bare (110)-oriented molybdenum surface, surface Mo atom (bonded to 10 Mo, and to Mo of the adsorbate; level with the adsorbate-free surface's top heavy atom; one of 2 alike) beside reacted MoCl5 (split into ClMo (on Mo) and 4 × Cl (on Mo)), surface coverage 0.89 nm⁻² / r2SCAN ΔSCF on r2SCAN+rVV10 geometries (remark: its lab check passed, but had no case like this; other products may be lower) / Mo 3d5/2 binding energy (referenced to the Fermi level, calibrated to one measured line) 227.50 eV / Mo 3d5/2 BE shift from the substrate signal -0.39 eV / Mo 3d5/2 CLS in the initial-state approximation, relative to the substrate peak -0.43 eV / final-state component of the Mo 3d5/2 CLS (referenced to the substrate line) 0.04 eV